DFT results

At the PBEsol on HSE06 geometries level, the S–N complex (S_Si–N_i) in diamond cubic elemental silicon [Fd-3m] (charge 0, spin 1/2, about Cs symmetry, nucleus: Si with 4 Si at 2.35 to 2.36 Å, 3.87 Å from the atom with the most spin) (remark: the cell is far too small for this state; the isotropic part lacks core polarization) shows a ²⁹Si a_iso of -18.8 MHz and a silicon-29 dipolar hyperfine coupling constant (A∥ − A_iso)/2 of -0.57 MHz.
At the DFT-HSE06 level, the C–Mg complex (CSi–MgSi) in 4H-carborundum [P6_3mc] (4H polytype, charge 0, spin 1, on the hexagonal site of Si and the quasi-cubic site of Si, about C1 symmetry, nucleus: Si with 4 C at 1.82 to 1.89 Å, 1.86 Å from the atom with the most spin) (remark: the ground state is unsure; the isotropic part lacks core polarization) shows a ²⁹Si a_iso of 20.4 MHz and a silicon-29 dipolar hyperfine coupling constant (A∥ − A_iso)/2 of 0.36 MHz.